First-principles data

compound	symmetry	system	functional	result
diamond (carbon)	-	chlorine on a lattice site (ClC), q = +1	DFT-r2SCAN	on-site force constant of Cl (softest direction) 34.4 eV/Å²; on-site force constant of Cl (intermediate direction) 34.4 eV/Å²; on-site force constant of Cl (stiffest direction) 35.8 eV/Å²
cubic gallium phosphide	-	substitutional chlorine impurity at the phosphorus site (ClP), q = +2	DFT-PBEsol	on-site force constant of Cl (in any direction) 2.4 eV/Å²
α-alumina	-	substitutional chlorine impurity at the oxygen site (ClO), q = +1	DFT-r2SCAN	on-site force constant of Cl (softest direction) 10.0 eV/Å²; on-site force constant of Cl (intermediate direction) 22.1 eV/Å²; on-site force constant of Cl (stiffest direction) 30.5 eV/Å²
zincblende indium phosphide	No. 216	substitutional chlorine impurity at the phosphorus site (ClP), q = +2	DFT-HSE06	on-site force constant of Cl (in any direction) 1.8 eV/Å²
zincblende gallium arsenide	-	substitutional chlorine impurity at the arsenic site (ClAs), q = +2	DFT-PBEsol	on-site force constant of Cl (in any direction) 1.7 eV/Å²